DFT results

W4Mo3 (Fmm2), uniaxial [010] strain of +2%
functional: vdW-DF
computed band gap: 0.00 eV

RhCuAl2 (Fm-3m)
functional: PBEsol
cell volume per atom: 13.1 Å3/atom

ordered Ge0.25Si0.75O2 (C2), under biaxial strain of +3% in the (001) plane
functional: rigid-ion Morse (force field)
cell volume per atom: 15.9 Å3/atom

Cu2S (Pn-3m)
functional: r2SCAN
lattice parameter a: 4.908 angstrom
density: 4.470 g/cm3
average nearest-neighbor distance: 2.125 angstrom
distance from sulfur to the closest atom in its first coordination shell: 2.125 angstrom
d_max from S to its first coordination shell: 2.125 angstrom
experiment: Cu2S (chalcocite, orthorhombic): density 5.6 g/cm³